DFT results

Q: What does DFT (PBEsol) give for ScTl2InCl6 in R3 (+3% uniaxial strain along [1-100], other dimensions held)?
A: The strain energy is 2.590 meV/atom and the σ (uniaxial, tension positive) is 0.882 GPa.

Task: estimate the PET-MAD-S 1.6 (machine-learned potential) result for SrAg2PbS4 in I-42m (-1.5% uniaxial strain along [100]).
Answer: strain energy 1.474 meV/atom and σ (uniaxial, tension positive) -1.311 GPa

Task: estimate the PET-OMat-S (machine-learned potential) result for zinc-blende BeS (+3% biaxial strain in the (001) plane, other dimensions held).
Answer: strain energy 16.62 meV/atom and mean in-plane normal stress in the tension-positive convention 5.794 GPa

Task: estimate the OFR2 result for rock-salt MgSe in Fm-3m, #225 (-4.5% uniaxial strain along [111], other dimensions held).
Answer: strain energy 17.55 meV/atom and σ (uniaxial, tension positive) -6.365 GPa

Task: estimate the PET-MAD-S 1.6+D3(BJ) (machine-learned potential) result for half-Heusler TiPtGe in F-43m, #216 (+2% uniaxial strain along [111], other dimensions held).
Answer: strain energy 5.627 meV/atom and σ (uniaxial, tension positive) 5.159 GPa

Task: estimate the PET-OMAD-S+D3(BJ) (machine-learned potential) result for HRhS2 in Pmn21 (+1% biaxial strain in the (010) plane).
Answer: strain energy 1.638 meV/atom and mean in-plane normal stress in the tension-positive convention 1.734 GPa

Task: estimate the PET-MAD-S 1.6+D3(BJ) (machine-learned potential) result for Li3PTeSe3 in Cm (+1.5% biaxial strain in the (100) plane).
Answer: strain energy 1.864 meV/atom and mean in-plane normal stress in the tension-positive convention 0.826 GPa

Task: estimate the DFT (PBEsol) result for hexagonal LiO in P63/mmc, #194 (+0.8% biaxial strain in the (0001) plane).
Answer: strain energy 0.397 meV/atom and mean in-plane normal stress in the tension-positive convention 1.783 GPa